Simulation summary

Q: What does DFT (r2SCAN) give for orthorhombic PtLaO3 (Pbcm, orthorhombic) (T = 600 K)?
A: The frequency below which heat is carried in 100 nm grains (50%) is 63 cm-1 and the frequency below which heat is carried in 100 nm grains (90%) is 303 cm-1.

Q: What does DFT (r2SCAN) give for Lu4Hf3O12 (P-1) (at 300 K)?
A: The frequency below which heat is carried in 100 nm grains (50%) is 67 cm-1 and the frequency below which heat is carried in 100 nm grains (90%) is 196 cm-1.